Computed values

With r²SCAN+rVV10, we obtain for a (111) slab of LuRh3B (Pm-3m) a work function of 4.78 eV.